Computed values

At the r2SCAN level, the (10$\bar{1}$0) facet of TiNiGa (#189) (slab thickness = 5.8 Å) shows a density of states within about 0.2 eV of the Fermi level of 0.996 states/eV per atom.

According to r2SCAN+SOC, the (010) facet of La$_{2}$PtGa (#11) (slab thickness = 6.5 Å) has a work function of 3.12 eV.

At the HSE06 level, Cu3AgZn2Si2S8 (C2) shows a volume of 19.0 Å³ per atom.

At the r2SCAN+rVV10+SOC level, the (010) facet of GaAl$_{2}$N$_{3}$ (#9) (slab thickness = 14.1 Å) shows an electron affinity of 3.08 eV.

At the r2SCAN level, a (100)-oriented film of TaAsO$_{5}$ (thickness: approx. 10 Å, indexing: ordered cell, substitution: S for outermost O) shows an electron affinity of 4.80 eV.

At the PBEsol level, a neutral scandium-on-aluminum antisite defect in Sc$_{2}$MoAl$_{3}$ (#166) (24-atom simulation cell, with respect to the elemental phases) shows a formation energy of 1.49 eV.

According to rev-vdW-DF2, a two-dimensional structure of Hf$_{3}$VTe$_{8}$ (#166) (thickness 1 layer) has a density of states within about 0.2 eV of the Fermi level of 0.513 states/eV per atom.

According to SOGGA, TiMnAl$_{2}$ (#123) (remark: doubtful: it includes the strain energy of another functional's geometry) has a formation energy of -0.28 eV per atom.

According to PET-OMat-S (machine-learned potential), Cd$_{2}$ZnS$_{2}$Te (#8) has a formation energy of -0.58 eV per atom.

At the r2SCAN level, the (100) facet of CaYAgS$_{3}$ (#11) (slab thickness = 14.6 Å) shows an ionization potential of 5.59 eV.

At the r2SCAN level, hafnium at the lanthanum position in LaAuS$_{2}$ (#12) (1/9 substitution) shows a substitution energy of 2.57 eV.

According to r2SCAN+D4, phosphorus at the oxygen position (4-fold site) in K$_{2}$Al$_{2}$O$_{3}$F$_{2}$ (#12) (1/12 substitution) has a theoretical gap between filled and empty levels of 1.325 eV.

According to r2SCAN+D3(BJ), a two-dimensional structure of ScClI$_{2}$ (#12) (2 monolayers) has a cleavage energy of 0.17 J/m².

According to PBEsol, AgCo$_{4}$MnSe$_{8}$ (#216) has a formation energy of -0.32 eV per atom.

At the r2SCAN level, TaZnAl$_{2}$ (#123) shows a lattice constant a of 3.970 Å and a lattice constant c of 3.868 Å.

At the r2SCAN+rVV10 level, CuAg$_{3}$Mo$_{2}$Te$_{8}$ (#22) shows an energy of mixing from Cu2MoTe4 and Ag2MoTe4 in the P-42m structure of 0.015 meV/atom.

At the LDA level, a neutral selenium vacancy in NbSnS$_{2}$Se$_{2}$ (#164) (supercell of 24 atoms) shows a density of states within about 0.4 eV of the Fermi level of 0.271 states/eV per atom.

According to r2SCAN+D4, mercury at the cadmium position (site 1 of 3) in ordered Cd$_{0.75}$Zn$_{0.25}$Te (#6) (1/12 substitution) has a substitution energy of 0.76 eV.

At the PBEsol level, a neutral zinc vacancy in TaCu$_{3}$Zn$_{2}$ (#123) (24-atom simulation cell, with respect to the elemental phases) (remark: doubtful) shows a formation energy of 1.64 eV.

According to r2SCAN, the (001) surface of Ag2In (Cmcm) (9.6 Å film) has a surface energy of 0.66 J/m².

According to SevenNet-0 (machine-learned potential), ordered YAs$_{0.2}$Sb$_{0.8}$ (#139) has a lowest optical phonon at the zone centre (negative if imaginary) of 30.34 cm⁻¹.

At the HISS level, BaAl2Te4 (P4/nbm) shows a theoretical smallest direct gap of 2.595 eV.

According to r2SCAN, Rh$_{3}$Zn (#139) has a density of states within about 0.4 eV of the Fermi level of 0.811 states/eV per atom.

At the PBEsol level, the (110) facet of Nb$_{8}$Ir (#139) (slab thickness = 6.8 Å) shows a work function of 4.64 eV.

At the r2SCAN level, the (10$\bar{1}$0) facet of Au$_{2}$In$_{6}$Sn (#164) (slab thickness = 8.0 Å) shows a work function of 4.10 eV.

At the optPBE-vdW level, the (100) surface of CaSc2Pd2 (P4/mbm) (11.7 Å film) (remark: doubtful) shows a density of states within about 0.2 eV of the Fermi level of 0.952 states/eV per atom.

At the PET-OMat-S (machine-learned potential) level, Ba$_{3}$SrMg$_{4}$Ag$_{4}$ (#38) shows a shear modulus (Hill average) of 7.58 GPa, a Young's modulus (Hill average) of 20.47 GPa, a highest zone-centre vibration of the computed cell of 235.8 cm⁻¹, an energy of mixing from BaMgAg and SrMgAg in the I4/mmm structure of 0.825 meV/atom, a Poisson's ratio (Hill average) of 0.351 and a longitudinal speed of sound in a polycrystal of 2.676 km/s.

At the r2SCAN+rVV10 level, a neutral boron vacancy (3-fold site) in MoMn$_{2}$B$_{4}$ (#71) (35-atom simulation cell, with respect to the elemental phases) (remark: doubtful: it includes the strain energy of another functional's geometry) shows a formation energy of 0.33 eV.

According to PBEsol+D3, selenium at the sulfur position (site 2 of 3) in Ba$_{2}$Sn$_{3}$S$_{8}$ (#12) (1/16 substitution) (remark: doubtful: it includes the strain energy of another functional's geometry) has a substitution energy of 0.26 eV.

At the HSE03 level, the (10$\bar{1}$0) facet of CaNi$_{2}$ (#194) (slab thickness = 4.3 Å) (remark: doubtful: it includes the strain energy of another functional's geometry) shows a surface energy of 0.52 J/m².

At the HSE06 level, the (001) facet of NbPt$_{2}$Pd$_{6}$ (#12) (slab thickness = 11.8 Å) shows a theoretical band gap of 0.00 eV.

According to r2SCAN+D4, phosphorus at the sulfur position in Cu$_{2}$Al$_{2}$STe$_{3}$ (#5) (1/4 substitution) (remark: doubtful: it includes the strain energy of another functional's geometry) has a substitution energy of 1.51 eV.